Calculated properties

crystal; symmetry; system; theory; remark; result
MgZnO2; Pmc21; Na on Zn's site, an ordered alloy, in the growth that favours it most, with chemical potentials relative to the elements of -1.72 eV for Na and -2.18 eV for Zn; r2SCAN with HSE06 band edges; "the host itself is unstable; the chemical potentials are unsure; not checked against measurements"; "formation energy with Fermi level at valence band top (charge +1) 2.64 eV; formation energy with Fermi level at valence band top (charge -1) 3.08 eV; formation energy with Fermi level in mid gap 1.14 eV"
MgZnSe2; P-4m2; Na on Mg's site, an ordered alloy, in the growth that favours it most, with chemical potentials relative to the elements of -1.92 eV for Na and -2.87 eV for Mg; r2SCAN+rVV10 with HSE06 band edges + a polaron self-interaction correction; not checked against measurements; formation energy with Fermi level at valence band top (charge 0) 1.31 eV
GaAlSb2; P-4m2, no. 115; Rh atom occupying a Ga lattice site (Rh_Ga), atomically ordered alloy, growth limit most favourable to defect formation, rhodium and gallium chemical potentials of -1.83 and -0.41 eV, respectively, measured from the elements; r2SCAN+rVV10 with HSE06 band edges; "the defect may not keep this charge in a larger cell; not checked against measurements"; formation energy with Fermi level at valence band top (charge +2) 3.16 eV
BN; F-43m; Er on B's site, with chemical potentials relative to the elements of 0 eV for Er and 0 eV for B; r2SCAN with HSE06 band edges + a polaron self-interaction correction; "not converged with the cell's size; the guest's 4f shell is frozen; not checked against measurements"; formation energy with Fermi level at valence band top (charge +1) 8.78 eV
zinc-blende GeSi; F-43m; Li on Ge's site, in the growth that favours it most, with chemical potentials relative to the elements of -0.6 eV for Li and 0 eV for Ge; r2SCAN with HSE06 band edges; "not converged with the cell's size; not checked against measurements"; formation energy with Fermi level at valence band top (charge 0) 3.79 eV
alpha-diarsenic triselenide; -; Mn at an interstitial site (Mn_i), optimal growth conditions for doping, Mn at -1.76 eV on a chemical-potential scale where the pure element is 0; r2SCAN+rVV10 with HSE06 band edges; "a lower state may be missing; not checked against measurements"; "formation energy with Fermi level at valence band top (charge -3) 7.22 eV; formation energy with Fermi level in mid gap 1.43 eV"
hexagonal molybdenum(IV) telluride; -; Ca atom occupying a Mo lattice site (Ca_Mo), best-case growth conditions for incorporation, μ_Ca = -3.83 eV and μ_Mo = -0.92 eV with the elemental standard states as zero; r2SCAN+rVV10 with HSE06 band edges; "a lower state may be missing; not checked against measurements"; "formation energy with Fermi level at valence band top (charge -3) 6.14 eV; formation energy with Fermi level at valence band top (charge -4) 7.56 eV"
cubic strontium titanium trioxide; -; Pb atom occupying a Ti lattice site (Pb_Ti), best-case growth conditions for incorporation, μ_Pb = -1.39 eV and μ_Ti = -8.87 eV with the elemental standard states as zero; r2SCAN with HSE06 band edges; not checked against measurements; "formation energy with Fermi level at valence band top (charge 0) 1.04 eV; formation energy with Fermi level at valence band top (charge -2) 7.25 eV; formation energy with Fermi level in mid gap 1.04 eV"
inverse spinel SnZn2O4; #91; potassium at the zinc position, Wyckoff position 4c, coordinated by 4 O at an average distance of 1.99 Å, most favourable growth conditions, Δμ_K = -2.36 eV and Δμ_Zn = -2.18 eV relative to the elemental phases; r2SCAN with HSE06 band edges; "not converged with the cell's size; not checked against measurements"; "formation energy with Fermi level at valence band top (charge -1) 4.20 eV; formation energy with Fermi level in mid gap 2.57 eV"
alpha-germanium(II) selenide; Pnma, no. 62; Te atom occupying a Se lattice site (Te_Se), best-case growth conditions for incorporation, μ_Te = -0.13 eV and μ_Se = -0.45 eV with the elemental standard states as zero; r2SCAN+rVV10 with HSE06 band edges; not checked against measurements; "formation energy with Fermi level at valence band top (charge 0) 0.21 eV; formation energy with Fermi level in mid gap 0.21 eV"
cristobalite-like germanium(IV) selenide; I-42d, no. 122; Ta at an interstitial site (Ta_i), optimal growth conditions for doping, Ta at -1.97 eV on a chemical-potential scale where the pure element is 0; r2SCAN+rVV10 with HSE06 band edges; "a lower state may be missing; not checked against measurements"; "formation energy with Fermi level at valence band top (charge +2) 1.24 eV; formation energy with Fermi level at valence band top (charge +1) 2.23 eV; formation energy with Fermi level at valence band top (charge 0) 3.42 eV; formation energy with Fermi level at valence band top (charge -1) 5.15 eV; formation energy with Fermi level at valence band top (charge -2) 6.82 eV; formation energy with Fermi level at valence band top (charge -3) 8.93 eV"
LiNbO3-type lithium metatantalate; -; Sc atom occupying a Li lattice site (Sc_Li), best-case growth conditions for incorporation, μ_Sc = -3.05 eV and μ_Li = -1.29 eV with the elemental standard states as zero; r2SCAN with HSE06 band edges; not checked against measurements; "formation energy with Fermi level at valence band top (charge +2) -8.06 eV; formation energy with Fermi level in mid gap -2.62 eV"
rutile germanium(IV) oxide; P42/mnm, no. 136; Au at an interstitial site (Au_i), optimal growth conditions for doping, Au at 0 eV on a chemical-potential scale where the pure element is 0; r2SCAN with HSE06 band edges; "a lower state may be missing; not checked against measurements"; "formation energy with Fermi level at valence band top (charge +2) 4.27 eV; formation energy with Fermi level at valence band top (charge +1) 6.23 eV; formation energy with Fermi level in mid gap 8.03 eV"
Al8SbAs7; F-43m, no. 216; Ru at an interstitial site (Ru_i), ordered alloy, under the most favorable growth conditions for the defect, Δμ_Ru = -1.22 eV relative to the elemental phase; r2SCAN with HSE06 band edges; "a lower state may be missing; not checked against measurements"; "formation energy with Fermi level at valence band top (charge +2) 2.02 eV; formation energy with Fermi level at valence band top (charge +1) 2.46 eV; formation energy with Fermi level at valence band top (charge 0) 3.35 eV; formation energy with Fermi level at valence band top (charge -1) 5.33 eV; formation energy with Fermi level at valence band top (charge -2) 7.12 eV; formation energy with Fermi level in mid gap 3.29 eV"
Aurivillius-phase SrBi2Ta2O9; Cmc21; La on Bi's site, in the growth that favours it most, with chemical potentials relative to the elements of -6.27 eV for La and 0 eV for Bi; r2SCAN with HSE06 band edges; not checked against measurements; "formation energy with Fermi level at valence band top (charge +4) -3.44 eV; formation energy with Fermi level at valence band top (charge +3) -2.52 eV; formation energy with Fermi level at valence band top (charge +2) -1.67 eV; formation energy with Fermi level at valence band top (charge 0) 0.12 eV; formation energy with Fermi level in mid gap 0.12 eV"
corundum-type gallium sesquioxide; -; Sr atom occupying a Ga lattice site (Sr_Ga), best-case growth conditions for incorporation, μ_Sr = -5.75 eV and μ_Ga = -3.53 eV with the elemental standard states as zero; r2SCAN with HSE06 band edges; "not converged with the cell's size; not checked against measurements"; "formation energy with Fermi level at valence band top (charge +3) 2.51 eV; formation energy with Fermi level at valence band top (charge +1) 3.76 eV; formation energy with Fermi level at valence band top (charge -1) 5.86 eV; formation energy with Fermi level in mid gap 3.54 eV"
ZrSiO4; I41/amd; Ta on Si's site, in the growth that favours it most, with chemical potentials relative to the elements of -0.46 eV for Ta and -1.02 eV for Si; r2SCAN with HSE06 band edges; "not converged with the cell's size; not checked against measurements"; "formation energy with Fermi level at valence band top (charge +1) -2.22 eV; formation energy with Fermi level at valence band top (charge 0) 2.94 eV; formation energy with Fermi level at valence band top (charge -1) 8.90 eV; formation energy with Fermi level at valence band top (charge -2) 14.66 eV; formation energy with Fermi level at valence band top (charge -3) 20.81 eV; formation energy with Fermi level in mid gap 1.00 eV"
GaAl7N8; Cm, no. 8; Li atom occupying a Ga lattice site (Li_Ga), atomically ordered alloy, growth limit most favourable to defect formation, lithium and gallium chemical potentials of -0.56 and -0.27 eV, respectively, measured from the elements; r2SCAN with HSE06 band edges; not checked against measurements; "formation energy with Fermi level at valence band top (charge -2) 7.73 eV; formation energy with Fermi level in mid gap 2.50 eV"
InAl3As4; P-43m; Ba on In's site, an ordered alloy, in the growth that favours it most, with chemical potentials relative to the elements of -2.64 eV for Ba and -0.63 eV for In; r2SCAN with HSE06 band edges + a polaron self-interaction correction; not checked against measurements; formation energy with Fermi level at valence band top (charge 0) 3.38 eV